- Ca2Pt5Au5 in Pmmm: r2SCAN meta-GGA ⟨V_Bader⟩(Ca) 13.9 Å3, ⟨V_Bader⟩(Pt) 20.8 Å3, ⟨V_Bader⟩(Au) 20.1 Å3
- EuMgPb2 in P4/mmm: r2SCAN meta-GGA ⟨V_Bader⟩(Eu) 21.6 Å3, ⟨V_Bader⟩(Mg) 12.2 Å3, ⟨V_Bader⟩(Pb) 39.1 Å3
- Sr2Ru2Ga3 in C2/m: r2SCAN meta-GGA ⟨V_Bader⟩(Sr) 20.1 Å3, ⟨V_Bader⟩(Ru) 24.7 Å3, ⟨V_Bader⟩(Ga) 20.3 Å3
- Li2TlPS4 in I-42m: r2SCAN meta-GGA ⟨V_Bader⟩(Li) 4.1 Å3, ⟨V_Bader⟩(Tl) 28.6 Å3, ⟨V_Bader⟩(P) 10.3 Å3, ⟨V_Bader⟩(S) 31.7 Å3
- NaNpO3 in Cc: r2SCAN+U ⟨V_Bader⟩(Na) 8.8 Å3, ⟨V_Bader⟩(Np) 15.5 Å3, ⟨V_Bader⟩(O) 15.8 Å3
- Ba2YbInSe5 in Cmc2_1: r2SCAN+rVV10 ⟨V_Bader⟩(Ba) 26.9 Å3, ⟨V_Bader⟩(Yb) 15.7 Å3, ⟨V_Bader⟩(In) 19.9 Å3, ⟨V_Bader⟩(Se) 35.1 Å3
- Bi3VO7 in P-1: r2SCAN meta-GGA ⟨V_Bader⟩(Bi) 19.6 Å3, ⟨V_Bader⟩(V) 7.5 Å3, ⟨V_Bader⟩(O) 15.1 Å3
- PrSbO4 in P2_1/c: r2SCAN meta-GGA ⟨V_Bader⟩(Pr) 17.0 Å3, ⟨V_Bader⟩(Sb) 9.1 Å3, ⟨V_Bader⟩(O) 13.8 Å3